Calculated properties

| Crystal | Case | Method | Remark | Shortest distance from the molecule's O to the surface's Pt [Å] | Relative lengthening of the molecule's most elongated O-H bond upon adsorption [%] | net charge of the adsorbed molecule by Bader charge analysis [e] |
|---|---|---|---|---|---|---|
| bare platinum(111) | butylphosphonic acid adsorbed, in-plane cell area 1.07 nm² | r2SCAN+rVV10 | its electronic state is in doubt | 2.14 | 3 | 0.09 |